WBe₂₂ (Fd3̄m), (110) surface, terminated by a half-occupied layer of Be, with 5 Be beneath
functional: r²SCAN
workfunction: 4.41 eV

RbOs₂O₆ (Fd3̄m), (111) surface, terminated by a half-occupied layer of Os, with Rb beneath
functional: r²SCAN
workfunction: 4.68 eV

Ta₂NbW₃Mo₆ (Immm), (011) surface, Mo-terminated, with W, Mo, Ta, Mo, W, Mo and Ta beneath
functional: r²SCAN
workfunction: 3.87 eV

A15 Nb₃Ir, (111) surface, terminated by 3 Nb, with Ir beneath
functional: r²SCAN
workfunction: 3.69 eV

Tm₂NiSn₆ (Cmmm), (110) surface, Sn-terminated, with Tm beneath
functional: r²SCAN
workfunction: 4.13 eV

Zr₅Sn₃Si (P6₃/mcm), (101̄1) surface, Sn-terminated, with Zr beneath
functional: r²SCAN
workfunction: 3.85 eV

TiNb₃B₄ (Pmm2), (001) surface, Ti-terminated, with B beneath
functional: r²SCAN
workfunction: 3.49 eV

ScVPt₂Sn₂ (Pmn2₁), (001) surface, terminated by a half-occupied layer of Pt, with Pt beneath
functional: r²SCAN
workfunction: 4.29 eV

TiCuGa₂ (P4/mmm), (001) surface, terminated by a half-occupied layer of Ga, with TiCu beneath
functional: r²SCAN
workfunction: 4.20 eV

Nb₃P (I4̄), (100) surface, Nb-terminated, with P and Nb beneath
functional: r²SCAN
workfunction: 3.80 eV

Ru₂AlSn (Fm3̄m), (100) surface, terminated by 2 Ru, with AlSn beneath
functional: r²SCAN
workfunction: 4.58 eV

Ni₂RhS₄ (Imma), (011) surface, Ni-terminated, with 4 S beneath
functional: r²SCAN
workfunction: 6.07 eV

V3Mo3Sb2 (R32), (11-20) surface, ending in 2 Sb over 2 Mo
functional: r²SCAN
workfunction: 4.56 eV

ThCo (Cmcm), (001) surface, ThCo-terminated, with ThCo beneath
functional: r²SCAN
workfunction: 3.30 eV

D022 NbAl₃, (101) surface, Al-terminated, with Nb beneath
functional: r²SCAN
workfunction: 4.36 eV

YCo3P2 (Pmmn), (011) surface, ending in P over Co and Co3P
functional: r²SCAN
workfunction: 4.49 eV

Ni₄Al₃Ge (R3), (101̄1) surface, NiGe-terminated, with NiAl beneath
functional: r²SCAN
workfunction: 4.59 eV

BaAgSb (P6₃/mmc), (0001) surface, terminated by a half-occupied layer of Ba, with AgSb beneath
functional: r2SCAN+rVV10
remark: The ionisation energy lies outside the usual range, so it may be wrong
workfunction: 1.25 eV

Tm₃Fe₄Ge₄ (Immm), (101) surface, terminated by a half-occupied layer of Tm, with Tm and Ge beneath
functional: r²SCAN
workfunction: 3.16 eV

CaPtGa (Pnma), (101) surface, Ca₂Pt-terminated, with Ga beneath
functional: r²SCAN
workfunction: 2.81 eV

Ti₂NbP (Cmcm), (100) surface, Ti₂NbP-terminated, with Ti₂NbP beneath
functional: r²SCAN
workfunction: 3.46 eV

Nb₃Si₂ (P4/mbm), (110) surface, Nb₂Si₂-terminated, with Si beneath
functional: r²SCAN
workfunction: 4.42 eV

Ta₅Ge₃ (I4/mcm), (110) surface, terminated by a half-occupied layer of Ge, with 2 Ta beneath
functional: r²SCAN
workfunction: 4.64 eV

Pt₃In₇ (Im3̄m), (111) surface, In-terminated, with Pt₃In₃ beneath
functional: r²SCAN
workfunction: 3.99 eV

ZnPtAsO₆ (P3̄1c), (0001) surface, terminated by a half-occupied layer of Zn, with 3 O beneath
functional: r²SCAN
workfunction: 7.25 eV

A15 Mo3Ga (Pm-3n), (110) surface, ending in Ga over Mo
functional: r²SCAN
workfunction: 4.57 eV

CaLaMgZn (P4mm), (101) surface, ending in Mg over La
functional: r²SCAN
workfunction: 3.21 eV

YPd₃S₄ (Pm3̄n), (111) surface, Pd₃S₄-terminated, with Y beneath
functional: r²SCAN
workfunction: 5.25 eV

Sc₃ZrSn₂C₂ (P3m1), (101̄0) surface, terminated by Sn (out of ScZrSn), with 2 Sc (out of Sc₂Sn) and 2 C beneath
functional: r²SCAN
workfunction: 3.37 eV

A15 Ta₃Au, (110) surface, terminated by a half-occupied layer of Au, with Ta beneath
functional: r²SCAN
workfunction: 4.44 eV

Fe2PdAl3 (P4/mmm), (100) surface, ending in Fe2Pd over 3 Al
functional: r²SCAN
workfunction: 4.37 eV

HoRh₂Si₂ (I4/mmm), (101) surface, Rh-terminated, with Si beneath
functional: r²SCAN
workfunction: 4.80 eV